DFT results

We ran PET-MAD-S 1.6+D3(BJ) (machine-learned potential) on HfS8Ti2Zr in P3m1 (+1.5% (0001) biaxial strain) and found that its strain energy per atom is 4.823 meV per atom and its average in-plane stress (tensile positive) is 2.376 GPa.
We ran DFT (PBE) on rutile GeO2 in P42/mnm (+0.5% biaxial strain in the (001) plane) and found that its strain energy per atom is 0.318 meV per atom and its average in-plane stress (tensile positive) is 1.494 GPa.
We ran RPBE on B3 silver(I) chloride (+1% [110] uniaxial strain) and found that its strain energy per atom is -0.009 meV per atom and its uniaxial stress σ (positive in tension) is 0.127 GPa.
We ran MACE-MPA-0 (machine-learned potential) on In2GaAlO6 in P-6m2 (-1% biaxial strain in the (0001) plane) and found that its strain energy per atom is 2.159 meV per atom and its average in-plane stress (tensile positive) is -3.059 GPa.
We ran GFN1-xTB (tight binding) on carborundum in P6_3mc (+1.6% biaxial strain parallel to (0001), zero out-of-plane strain) and found that its strain energy per atom is 9.124 meV per atom and its average in-plane stress (tensile positive) is 7.816 GPa.
When zinc-blende CdTe in F-43m (+1% uniaxial strain along [001]) is calculated with Stillinger-Weber (force field), the strain energy per atom is 0.346 meV per atom and the uniaxial stress σ (positive in tension) is 0.324 GPa.
We ran PET-MAD-S 1.6 (machine-learned potential) on ordered Mg0.5Zn0.5O in Pmn2_1 (+0.8% (001) biaxial strain) and found that its strain energy per atom is 0.939 meV per atom and its average in-plane stress (tensile positive) is 1.571 GPa.
We ran PET-OMat-S+D3(BJ) (machine-learned potential) on Bi3SbSeTe5 in Cm (+2% (100) biaxial strain) and found that its strain energy per atom is 3.998 meV per atom and its average in-plane stress (tensile positive) is 1.000 GPa.
We ran SevenNet-l3i5+D3(BJ) (machine-learned potential) on Br8SbV in P2 (-4.5% (010) biaxial strain) and found that its strain energy per atom is 7.937 meV per atom and its average in-plane stress (tensile positive) is -0.963 GPa.
We ran MACE-MPA-0 (machine-learned potential) on CGe3Si3Sn in Cm (-0.75% (001) biaxial strain) and found that its strain energy per atom is 0.548 meV per atom and its average in-plane stress (tensile positive) is -0.603 GPa.
We ran DFT (PBEsol) on ordered Sc0.75Al0.25N in P4/mmm (-1.2% [110] uniaxial strain) and found that its strain energy per atom is 1.875 meV per atom and its uniaxial stress σ (positive in tension) is -4.658 GPa.
We ran PET-OMAD-S (machine-learned potential) on cubic sodium tantalum oxide (+4.5% shear deformation between [110] and [001]) and found that its strain energy per atom is 5.757 meV per atom and its shearing stress is 3.361 GPa.
When Al2CoNi in P2/m (+0.75% (010) biaxial strain) is calculated with MACE-MPA-0 (machine-learned potential), the strain energy per atom is 1.187 meV per atom and the average in-plane stress (tensile positive) is 2.043 GPa.
When SnSi5Ge6 in P3m1 (+3% biaxial strain in the (0001) plane, other dimensions held) is calculated with DFT (PBEsol), the strain energy per atom is 21.01 meV per atom and the average in-plane stress (tensile positive) is 4.857 GPa.
When ordered Sn0.25Si0.75 in P-4m2 (+3.6% shear deformation between [001] and [100]) is calculated with DFT (PBEsol), the strain energy per atom is 5.140 meV per atom and the shearing stress is 2.026 GPa.
We ran PET-OMAD-S (machine-learned potential) on β-cristobalite SiO2 in I-42d (-0.5% biaxial strain in the (001) plane) and found that its strain energy per atom is 0.088 meV per atom and its average in-plane stress (tensile positive) is -0.184 GPa.
When zinc-blende indium(III) antimonide in F-43m (-0.5% [111] uniaxial strain) is calculated with PET-MAD-S 1.6 (machine-learned potential), the strain energy per atom is 0.135 meV per atom and the uniaxial stress σ (positive in tension) is -0.303 GPa.
When ordered Cd0.5Zn0.5O in Cm (+3.38% shear deformation between [010] and [100]) is calculated with DFT (PBEsol), the strain energy per atom is 1.025 meV per atom and the shearing stress is 0.749 GPa.
When K3Na2Cl5 in Immm (+0.5% uniaxial strain along [010]) is calculated with PET-MAD-S 1.6 (machine-learned potential), the strain energy per atom is 0.103 meV per atom and the uniaxial stress σ (positive in tension) is 0.233 GPa.
When SrLaGaO4 in I4mm (+1.5% biaxial strain in the (110) plane, other dimensions held) is calculated with PET-OMat-S+D3(BJ) (machine-learned potential), the strain energy per atom is 6.260 meV per atom and the average in-plane stress (tensile positive) is 4.793 GPa.
When GeN2OSi in P2_1 (+1.5% biaxial strain parallel to (010), zero out-of-plane strain) is calculated with MACE-MPA-0 (machine-learned potential), the strain energy per atom is 4.449 meV per atom and the average in-plane stress (tensile positive) is 3.627 GPa.
When ordered Cd0.2Zn0.8Se in I-4m2 (-1.2% (001) biaxial strain) is calculated with Stillinger-Weber (force field), the strain energy per atom is 2.124 meV per atom and the average in-plane stress (tensile positive) is -1.185 GPa.
When CuLiS in P6_3/mmc (+2% (0001) biaxial strain) is calculated with PET-OMat-S+D3(BJ) (machine-learned potential) (remark: doubtful: it relaxed to a cell whose proportions differ from the given one's by over 8%), the strain energy per atom is 7.931 meV per atom and the average in-plane stress (tensile positive) is 4.465 GPa.
When cubic perovskite BaMoO3 in Pm-3m (+1% (110) biaxial strain) is calculated with MACE-MPA-0 (machine-learned potential), the strain energy per atom is 1.874 meV per atom and the average in-plane stress (tensile positive) is 2.098 GPa.
We ran MACE-MPA-0 (machine-learned potential) on As2BaCoFe in I-4m2 (+1% (001) biaxial strain) and found that its strain energy per atom is 0.903 meV per atom and its average in-plane stress (tensile positive) is 0.730 GPa.
When Cd6S2Se3Te in P31m (+2.4% [0001] uniaxial strain, lateral dimensions fixed) is calculated with DFT (PBEsol), the strain energy per atom is 3.615 meV per atom and the uniaxial stress σ (positive in tension) is 1.977 GPa.
We ran PET-OMAD-S (machine-learned potential) on C54 titanium disilicide in Fddd (-2% [001] uniaxial strain) and found that its strain energy per atom is 6.539 meV per atom and its uniaxial stress σ (positive in tension) is -7.828 GPa.
We ran DFT (r2SCAN) on Al4AsP2Sb in Pmm2 (-2% (010) biaxial strain) and found that its strain energy per atom is 9.206 meV per atom and its average in-plane stress (tensile positive) is -3.269 GPa.
We ran DFT (PBE) on CO4Sn in I-4 (+2.4% (001) biaxial strain) and found that its strain energy per atom is 1.671 meV per atom and its average in-plane stress (tensile positive) is 0.961 GPa.
We ran DFT (PBE) on CdMgO6Sn2 in R3 (+2% biaxial strain parallel to (0001), zero out-of-plane strain) (remark: doubtful) and found that its strain energy per atom is 10.75 meV per atom.
We ran PBE+D4 on InGa3Se2S2 in P3m1 (-2.25% biaxial strain in the (0001) plane) and found that its strain energy per atom is 9.073 meV per atom and its average in-plane stress (tensile positive) is -2.781 GPa.
When wurtzite InP in P63mc (+2% biaxial strain in the (0001) plane, other dimensions held) is calculated with GFN1-xTB (tight binding), the strain energy per atom is 9.833 meV per atom and the average in-plane stress (tensile positive) is 2.837 GPa.